First-principles data

r²SCAN+rVV10 predicts that a surface Ru atom (bonded to 3 H and 9 Ru, and to C of the adsorbate; 0.4 Å above the adsorbate-free surface's top heavy atom) beside intact adsorbed CF2 on Ru(0001), with a full layer of H in fcc hollows (coverage 0.99 per nm²) (remark: at best metastable, as a reacted form is lower; a bond of the surface opens) has a shortest bond length Ru-H of 1.58 Å, a longest bond length Ru-H of 1.79 Å, a shortest bond length Ru-Ru of 2.64 Å, a longest bond length Ru-Ru of 2.93 Å and a bond length Ru-C (to the adsorbate) of 2.08 Å.